Ta2Nb6V [P-1] was studied in DFT (r2SCAN), where its computed band gap equals 0.00 eV.

TlPaS3 [R-3] was studied in hybrid DFT (HSE06), where its computed band gap equals 1.88 eV.

Lu3Y13O24 [C2] was studied in hybrid DFT (HSE06), where its computed band gap equals 5.59 eV.

DyBi2O4I [P4/mmm] was studied in hybrid DFT (HSE06) (remark: 4f levels left out), where its computed band gap equals 2.17 eV.